Calculated properties

Calculations on RbNaS (P4/nmm) with DFT (r2SCAN) yield a calculated widest gap in the density of states around EF of 2.993 eV and a calculated E_LUMO − E_HOMO of 2.993 eV.
Calculations on Sn substituting for In (4-fold site) in ScIn2S4 (Imma) (1 in 8) with r2SCAN+D3(BJ)-ATM yield a substitutional energy of 0.55 eV.